Simulation summary

CuPtLaSi<sub>2</sub> (I-4m2) was studied in r2SCAN, where its bare plasma frequency ω<sub>pl</sub> equals 5.14 eV, its r.m.s. Fermi speed equals 7.01 ×10⁵ m/s, its interconnect figure of merit ρλ equals 13.3 ×10⁻¹⁶ Ω m², its ħω_p,min equals 4.67 eV, its largest intraband plasma frequency equals 5.97 eV and its ρλ product along the best axis equals 9.93 ×10⁻¹⁶ Ω m².
Within r2SCAN, MgZr5Zn3 (P63/mcm) is found to have a bare plasma frequency ω<sub>pl</sub> of 1.53 eV, a r.m.s. Fermi speed of 2.03 ×10⁵ m/s, an interconnect figure of merit ρλ of 46.7 ×10⁻¹⁶ Ω m², a ħω_p,min of 1.32 eV, a largest intraband plasma frequency of 1.88 eV and a ρλ product along the best axis of 31.9 ×10⁻¹⁶ Ω m².
Within r2SCAN, BiIrCa<sub>2</sub>N (P4/mmm) is found to have a bare plasma frequency ω<sub>pl</sub> of 5.47 eV, a r.m.s. Fermi speed of 7.19 ×10⁵ m/s, an interconnect figure of merit ρλ of 12.8 ×10⁻¹⁶ Ω m², a ħω_p,min of 3.61 eV, a largest intraband plasma frequency of 7.99 eV and a ρλ product along the best axis of 6.13 ×10⁻¹⁶ Ω m².
Within r2SCAN, ordered MnAs<sub>0.25</sub>P<sub>0.75</sub> (Pmm2) is found to have a bare plasma frequency ω<sub>pl</sub> of 2.15 eV, a r.m.s. Fermi speed of 2.45 ×10⁵ m/s, an interconnect figure of merit ρλ of 28.1 ×10⁻¹⁶ Ω m², a ħω_p,min of 1.92 eV, a largest intraband plasma frequency of 2.41 eV and a ρλ product along the best axis of 23.4 ×10⁻¹⁶ Ω m².
Within r2SCAN+U, Mn4O7F (P1) is found to have a bare plasma frequency ω<sub>pl</sub> of 0.30 eV, a r.m.s. Fermi speed of 1.21 ×10⁵ m/s, an interconnect figure of merit ρλ of 716 ×10⁻¹⁶ Ω m², a ħω_p,min of 0.21 eV, a largest intraband plasma frequency of 0.39 eV and a ρλ product along the best axis of 451 ×10⁻¹⁶ Ω m².
Within r2SCAN, ordered Ti<sub>3</sub>In<sub>0.75</sub>Ga<sub>0.25</sub> (P4/mmm) is found to have a bare plasma frequency ω<sub>pl</sub> of 2.80 eV, a r.m.s. Fermi speed of 3.04 ×10⁵ m/s, an interconnect figure of merit ρλ of 20.4 ×10⁻¹⁶ Ω m², a ħω_p,min of 2.48 eV, a largest intraband plasma frequency of 2.95 eV and a ρλ product along the best axis of 18.1 ×10⁻¹⁶ Ω m².
Within r2SCAN+rVV10, InIr4Te8 (F-43m) is found to have a bare plasma frequency ω<sub>pl</sub> of 1.31 eV, a r.m.s. Fermi speed of 1.38 ×10⁵ m/s and an interconnect figure of merit ρλ of 44.3 ×10⁻¹⁶ Ω m².
Within r2SCAN, NbTi<sub>2</sub>Si<sub>6</sub> (C222) is found to have a bare plasma frequency ω<sub>pl</sub> of 4.40 eV, a r.m.s. Fermi speed of 6.19 ×10⁵ m/s, an interconnect figure of merit ρλ of 16.8 ×10⁻¹⁶ Ω m², a ħω_p,min of 3.98 eV, a largest intraband plasma frequency of 4.60 eV and a ρλ product along the best axis of 14.6 ×10⁻¹⁶ Ω m².
Within r2SCAN, ZrTi2Cu2Zn2 (C2/m) is found to have a bare plasma frequency ω<sub>pl</sub> of 2.40 eV, a r.m.s. Fermi speed of 2.42 ×10⁵ m/s, an interconnect figure of merit ρλ of 22.1 ×10⁻¹⁶ Ω m², a ħω_p,min of 2.25 eV, a largest intraband plasma frequency of 2.62 eV and a ρλ product along the best axis of 18.6 ×10⁻¹⁶ Ω m².
Within r2SCAN, AlSrGe<sub>3</sub> (I4mm) is found to have a bare plasma frequency ω<sub>pl</sub> of 6.20 eV, a r.m.s. Fermi speed of 10.9 ×10⁵ m/s, an interconnect figure of merit ρλ of 15.0 ×10⁻¹⁶ Ω m², a ħω_p,min of 1.53 eV, a largest intraband plasma frequency of 7.52 eV and a ρλ product along the best axis of 10.3 ×10⁻¹⁶ Ω m².
Hf2TiFe3 (P4/mmm) was studied in r2SCAN, where its bare plasma frequency ω<sub>pl</sub> equals 3.43 eV, its r.m.s. Fermi speed equals 4.63 ×10⁵ m/s, its interconnect figure of merit ρλ equals 21.1 ×10⁻¹⁶ Ω m², its ħω_p,min equals 3.12 eV, its largest intraband plasma frequency equals 3.57 eV and its ρλ product along the best axis equals 19.1 ×10⁻¹⁶ Ω m².
Zn<sub>2</sub>Ta (Fd-3m) was studied in r2SCAN, where its bare plasma frequency ω<sub>pl</sub> equals 4.15 eV, its r.m.s. Fermi speed equals 5.09 ×10⁵ m/s and its interconnect figure of merit ρλ equals 14.9 ×10⁻¹⁶ Ω m².
Al<sub>3</sub>TiSc<sub>2</sub> (Imma) was studied in r2SCAN, where its bare plasma frequency ω<sub>pl</sub> equals 1.88 eV, its r.m.s. Fermi speed equals 2.25 ×10⁵ m/s, its interconnect figure of merit ρλ equals 36.4 ×10⁻¹⁶ Ω m², its ħω_p,min equals 1.53 eV, its largest intraband plasma frequency equals 2.40 eV and its ρλ product along the best axis equals 24.8 ×10⁻¹⁶ Ω m².
Within r2SCAN, Zn<sub>8</sub>Mg<sub>3</sub>Sc (P3m1) is found to have a bare plasma frequency ω<sub>pl</sub> of 4.32 eV, a r.m.s. Fermi speed of 6.19 ×10⁵ m/s, an interconnect figure of merit ρλ of 17.1 ×10⁻¹⁶ Ω m², a ħω_p,min of 3.97 eV, a largest intraband plasma frequency of 4.49 eV and a ρλ product along the best axis of 16.2 ×10⁻¹⁶ Ω m².
AlAu<sub>2</sub>Mg (P4/mmm) was studied in r2SCAN, where its bare plasma frequency ω<sub>pl</sub> equals 8.30 eV, its r.m.s. Fermi speed equals 13.2 ×10⁵ m/s, its interconnect figure of merit ρλ equals 9.67 ×10⁻¹⁶ Ω m², its ħω_p,min equals 8.18 eV, its largest intraband plasma frequency equals 8.53 eV and its ρλ product along the best axis equals 9.43 ×10⁻¹⁶ Ω m².
Al<sub>3</sub>Ca<sub>2</sub>Ge (Pmm2) was studied in r2SCAN, where its bare plasma frequency ω<sub>pl</sub> equals 3.69 eV, its r.m.s. Fermi speed equals 5.73 ×10⁵ m/s, its interconnect figure of merit ρλ equals 21.9 ×10⁻¹⁶ Ω m², its ħω_p,min equals 3.36 eV, its largest intraband plasma frequency equals 4.04 eV and its ρλ product along the best axis equals 18.1 ×10⁻¹⁶ Ω m².
Within r2SCAN, PtNi<sub>3</sub>Zr<sub>4</sub> (Pmm2) is found to have a bare plasma frequency ω<sub>pl</sub> of 3.50 eV, a r.m.s. Fermi speed of 4.14 ×10⁵ m/s, an interconnect figure of merit ρλ of 17.4 ×10⁻¹⁶ Ω m², a ħω_p,min of 3.11 eV, a largest intraband plasma frequency of 4.14 eV and a ρλ product along the best axis of 12.4 ×10⁻¹⁶ Ω m².
Within r2SCAN, InZn<sub>2</sub>La<sub>3</sub> (Cmmm) is found to have a bare plasma frequency ω<sub>pl</sub> of 3.32 eV, a r.m.s. Fermi speed of 3.20 ×10⁵ m/s, an interconnect figure of merit ρλ of 17.9 ×10⁻¹⁶ Ω m², a ħω_p,min of 3.01 eV, a largest intraband plasma frequency of 3.69 eV and a ρλ product along the best axis of 13.8 ×10⁻¹⁶ Ω m².
Within r2SCAN, Co<sub>9</sub>YSi<sub>4</sub> (I4/mcm) is found to have a bare plasma frequency ω<sub>pl</sub> of 2.43 eV, a r.m.s. Fermi speed of 3.05 ×10⁵ m/s, an interconnect figure of merit ρλ of 28.3 ×10⁻¹⁶ Ω m², a ħω_p,min of 2.28 eV, a largest intraband plasma frequency of 2.71 eV and a ρλ product along the best axis of 23.3 ×10⁻¹⁶ Ω m².
MnBi<sub>3</sub>Na<sub>4</sub>Se<sub>8</sub> (R-3m) was studied in r2SCAN+rVV10, where its bare plasma frequency ω<sub>pl</sub> equals 0.82 eV, its r.m.s. Fermi speed equals 1.68 ×10⁵ m/s, its interconnect figure of merit ρλ equals 153 ×10⁻¹⁶ Ω m², its ħω_p,min equals 0.62 eV, its largest intraband plasma frequency equals 0.90 eV and its ρλ product along the best axis equals 132 ×10⁻¹⁶ Ω m².
Within r2SCAN, LuLa<sub>2</sub>Si<sub>2</sub> (P4/mbm) is found to have a bare plasma frequency ω<sub>pl</sub> of 2.37 eV, a r.m.s. Fermi speed of 2.83 ×10⁵ m/s, an interconnect figure of merit ρλ of 26.6 ×10⁻¹⁶ Ω m², a ħω_p,min of 2.35 eV, a largest intraband plasma frequency of 2.41 eV and a ρλ product along the best axis of 25.7 ×10⁻¹⁶ Ω m².
W<sub>2</sub>LaB<sub>6</sub> (Immm) was studied in r2SCAN, where its bare plasma frequency ω<sub>pl</sub> equals 4.58 eV, its r.m.s. Fermi speed equals 5.68 ×10⁵ m/s, its interconnect figure of merit ρλ equals 14.1 ×10⁻¹⁶ Ω m², its ħω_p,min equals 4.40 eV, its largest intraband plasma frequency equals 4.82 eV and its ρλ product along the best axis equals 12.4 ×10⁻¹⁶ Ω m².
Within r2SCAN, Mn<sub>5</sub>MoTa<sub>6</sub> (Cmmm) is found to have a bare plasma frequency ω<sub>pl</sub> of 4.53 eV, a r.m.s. Fermi speed of 5.22 ×10⁵ m/s, an interconnect figure of merit ρλ of 14.5 ×10⁻¹⁶ Ω m², a ħω_p,min of 4.24 eV, a largest intraband plasma frequency of 4.78 eV and a ρλ product along the best axis of 13.5 ×10⁻¹⁶ Ω m².
Within r2SCAN, ordered Ba<sub>0.5</sub>Sr<sub>0.5</sub>Ir (Amm2) is found to have a bare plasma frequency ω<sub>pl</sub> of 2.74 eV, a r.m.s. Fermi speed of 4.49 ×10⁵ m/s, an interconnect figure of merit ρλ of 30.6 ×10⁻¹⁶ Ω m², a ħω_p,min of 2.16 eV, a largest intraband plasma frequency of 3.56 eV and a ρλ product along the best axis of 19.5 ×10⁻¹⁶ Ω m².